Computed values

Calculations on the 10-cation-layer free-standing (0001) slab of hexagonal wurtzite ZnO (P63mc) (2×2 cell, 1 O²⁻ added on the positive face and 1 O²⁻ removed from the negative face per 36 Å² cell) with r2SCAN on r2SCAN+rVV10 geometries (remark: not checked against measurements; the relaxation didn't fully converge; unsure, as the film's gap is nearly or fully closed in r2SCAN+rVV10) yield an E_surf (mean of both faces) of 1.59 J/m2, an energy above the bulk wurtzite phase (P63mc) of 179.2 meV per cation, a surface charge-pair formation energy E_f with respect to the clean film (per pair, negative when favoured) of -1.893 eV and a vacuum level difference between the polar faces (positive minus negative) of 0.32 eV. In the lab, Co (Fm-3m) shows a mean surface energy of 2.282 J/m² (high temperature, near melting point). Calculations on the (20-21) surface plane of Co (P63/mmc) (miscut from (10-11), no reconstruction, short first interlayer spacing on the terrace, lowest-energy step-edge termination (PBEsol), minimum coordination number 8 at Co) with LDA on rescaled PBEsol geometries (remark: not checked against measurements) yield an E_surf of 3.12 J/m2. Calculations on a free-standing (111) film of 10 cation layers cut from polar orthorhombic (Pca21) Hf0.5Zr0.5O2 (polar axis c, Hf and Zr in alternate planes, with 4 H2O taken up on each face and 1 × (H⁺ taken off on the positive face and H⁺ added on the negative face) per 45 Å² cell) with PBEsol on r2SCAN+rVV10 geometries (remark: not checked against measurements) yield an E_surf (mean of both faces, relative to the crystal and free H2O at 0 K) of -0.40 J/m2, a formation energy relative to monoclinic P21/c bulk and gas-phase H2O at 0 K of -1.2 meV per cation, an E(parent bulk) − E(monoclinic P21/c bulk) of 55.2 meV per cation and a total adsorption energy E_ads of H2O per cell, referenced to the clean film (negative = exothermic) of -10.743 eV. With PBEsol on r2SCAN+rVV10 geometries, we obtain for a free-standing (010) film of 7 cation layers cut from θ (C2/m) Al2O3 (indexed on a 11.8 × 2.9 × 5.6 Å cell, bare) (remark: not checked against measurements) an E_surf (mean of both faces) of 1.78 J/m2 and an energy relative to bulk α-corundum (R-3c) of 603.8 meV per cation.